{"compound": "Ir", "space_group": "Fm-3m, #225", "system": "cleavage through a sheet of interstitial H in the (111) plane, H coverage 7.82 atoms nm⁻² or 1 per 2 primitive 1×1 cells, no net cell charge, cleavage through a 2.22 Å interlayer gap", "method": "r²SCAN+rVV10 on r²SCAN geometries", "remark": "not checked against measurements", "change in unrelaxed cleavage energy per H atom with respect to the pristine crystal [eV]": -1.37, "critical stress σc for rigid cleavage, estimated at the r²SCAN peak-stress opening [GPa]": 32.9, "relative change in peak traction compared with the pure crystal, estimated at the r2SCAN peak opening [%]": -26.9}
{"compound": "C", "space_group": "Fd-3m, #227", "system": "cleavage through a sheet of interstitial H in the (111) plane, 2 H per primitive in-plane unit cell (planar density 36.48 × 10¹⁴ cm⁻²), electrically neutral cell, fracture plane between layers originally 1.54 Å apart", "method": "r²SCAN+rVV10 on r²SCAN geometries", "remark": "not checked against measurements; the guests by themselves already part the crystal", "change in unrelaxed cleavage energy per H atom with respect to the pristine crystal [eV]": -2.03, "critical stress σc for rigid cleavage, estimated at the r²SCAN peak-stress opening [GPa]": 1.32, "relative change in peak traction compared with the pure crystal, estimated at the r2SCAN peak opening [%]": -98.8}